DFT (r2SCAN) run on MnSn2SbO8 (Cmmm, No. 65), V_O^0 (next to 1 Mn, 1 Sb and 1 Sn), 24-atom cell finished: mean outward shift of the defect site's first shell of neighbours = 0.007 Å, largest shift of a host atom = 0.393 Å
DFT (r2SCAN) run on scandium hafnium niobium nitride (Sc2Hf3NbN6) (C2/m, No. 12), Sc_Hf^0 (site 2 of 2), 36-atom cell finished: mean outward shift of the defect site's first shell of neighbours = 0.017 Å, largest shift of a host atom = 0.035 Å
DFT (r2SCAN) run on intermetallic Ta8Ir (I4/mmm, No. 139), V_Ta^0 (14-fold site), 27-atom cell finished: mean outward shift of the defect site's first shell of neighbours = -0.031 Å, largest shift of a host atom = 0.150 Å
DFT (r2SCAN) run on intermetallic Ba2Pt3AgSn4 (P-4m2, No. 115), V_Pt^0 (5-fold site), 30-atom cell finished: mean outward shift of the defect site's first shell of neighbours = 0.057 Å, largest shift of a host atom = 0.363 Å
DFT (PBEsol) run on Hf4AuC2S (P-6m2, No. 187), V_S^0, 32-atom cell finished: mean outward shift of the defect site's first shell of neighbours = -0.014 Å, largest shift of a host atom = 0.046 Å
DFT (r2SCAN) run on cesium copper selenide (CsCuSe4) (P212121, No. 19), V_Se^0 (next to 2 Cu and 1 Se), 48-atom cell finished: mean outward shift of the defect site's first shell of neighbours = -0.001 Å, largest shift of a host atom = 1.012 Å
DFT (r2SCAN) run on intermetallic Au8Ag3Ga2 (Cmmm, No. 65), V_Ag^0 (10-fold site), 26-atom cell finished: mean outward shift of the defect site's first shell of neighbours = -0.031 Å, largest shift of a host atom = 0.087 Å
DFT (r2SCAN) run on nickel silver sulfide (Ni6AgS8) (R-3, No. 148), V_S^0 (next to 4 Ni), 30-atom cell finished: mean outward shift of the defect site's first shell of neighbours = 0.078 Å, largest shift of a host atom = 2.506 Å
DFT (r2SCAN) run on Nb2VCN2 (P3m1), neutral V vacancy (next to 3 C and 3 N), 48-atom cell finished: mean outward shift of the defect site's first shell of neighbours = 0.076 Å, largest shift of a host atom = 0.102 Å
DFT (PBEsol) run on intermetallic Au6In2Sn (C2/m, No. 12), V_In^0, 27-atom cell finished: mean outward shift of the defect site's first shell of neighbours = -0.242 Å, largest shift of a host atom = 0.567 Å
DFT (r2SCAN) run on Sr3LaTaAl3O12 (Amm2), neutral Al vacancy (site 2 of 2), 40-atom cell finished: mean outward shift of the defect site's first shell of neighbours = 0.134 Å, largest shift of a host atom = 0.202 Å
DFT (r2SCAN) run on In2Al3PSb4 (Imm2, No. 44), P_Sb^0 (site 1 of 4), 50-atom cell finished: mean outward shift of the defect site's first shell of neighbours = -0.207 Å, largest shift of a host atom = 0.209 Å